Computed values

## RbAg₂FeV₂O₈ (P3̄)
PBEsol+U+V (U and V by linear response) results
largest moment of an atom by PBEsol+U+V: 3.98 μB

## Sm₂CuFeO₆ (P2₁/c), element: Fe
PBEsol+U+V (U and V by linear response) results
remark: 4f moments left out
largest moment of an atom by PBEsol+U+V: 3.79 μB